First-principles data

Q: What does isotropic Eliashberg theory in r²SCAN give for BiHgPt₂ in P-6m2?
A: The r2SCAN-based critical temperature within the isotropic Migdal–Eliashberg formalism is 0.0 K.

Q: What does isotropic Eliashberg theory in r²SCAN give for Pt₂LaBa in P2₁/m?
A: The r2SCAN-based critical temperature within the isotropic Migdal–Eliashberg formalism is 0.0 K.

Task: estimate the isotropic Eliashberg theory in r²SCAN result for Li5MgSi2 in P-4m2.
Answer: r2SCAN-based critical temperature within the isotropic Migdal–Eliashberg formalism 0.0 K

Task: estimate the isotropic Eliashberg theory in r²SCAN result for CuNb₁₀Ti in P4mm.
Answer: r2SCAN-based critical temperature within the isotropic Migdal–Eliashberg formalism 16.0 K

Q: What does isotropic Eliashberg theory in r²SCAN give for LiPtBe2 in Fm-3m?
A: The r2SCAN-based critical temperature within the isotropic Migdal–Eliashberg formalism is 3.6 K.

Q: What does isotropic Eliashberg theory in r²SCAN give for Ti₅AlC₃H in R3m?
A: The r2SCAN-based critical temperature within the isotropic Migdal–Eliashberg formalism is 0.1 K.

Task: estimate the isotropic Eliashberg theory in r²SCAN result for CdAu₂La₂ in P4/mbm.
Answer: r2SCAN-based critical temperature within the isotropic Migdal–Eliashberg formalism 1.3 K

Task: estimate the isotropic Eliashberg theory in r²SCAN result for AuRhTh₂ in P2₁/m.
Answer: r2SCAN-based critical temperature within the isotropic Migdal–Eliashberg formalism 0.8 K

Q: What does isotropic Eliashberg theory in r²SCAN give for ZrHCl in R-3m?
A: The r2SCAN-based critical temperature within the isotropic Migdal–Eliashberg formalism is 2.9 K.

Task: estimate the isotropic Eliashberg theory in r²SCAN result for Al₇Li in Fm-3m.
Answer: r2SCAN-based critical temperature within the isotropic Migdal–Eliashberg formalism 0.6 K

Q: What does isotropic Eliashberg theory in r²SCAN give for Zn₅Pt₄Ge₃ in P-42m?
A: The r2SCAN-based critical temperature within the isotropic Migdal–Eliashberg formalism is 3.4 K.

Q: What does isotropic Eliashberg theory in r²SCAN give for AlHgZr₃ in Cmmm?
A: The r2SCAN-based critical temperature within the isotropic Migdal–Eliashberg formalism is 1.0 K.

Q: What does isotropic Eliashberg theory in r²SCAN give for PdCaH₂ in P4/mmm?
A: The r2SCAN-based critical temperature within the isotropic Migdal–Eliashberg formalism is 0.6 K.

When Ti2InN (Cr2AlC type, P63/mmc) is measured, the superconducting temperature is 7.3 K (polycrystal, resistivity).
Q: What does isotropic Eliashberg theory in r²SCAN give for Ti2InN in R-3m?
A: The r2SCAN-based critical temperature within the isotropic Migdal–Eliashberg formalism is 4.4 K.

Q: What does isotropic Eliashberg theory in r²SCAN give for PbPt₅Si in P4/mmm?
A: The r2SCAN-based critical temperature within the isotropic Migdal–Eliashberg formalism is 0.0 K.

Task: estimate the isotropic Eliashberg theory in r²SCAN result for Ru₂ThB₂ in Fddd.
Answer: r2SCAN-based critical temperature within the isotropic Migdal–Eliashberg formalism 0.0 K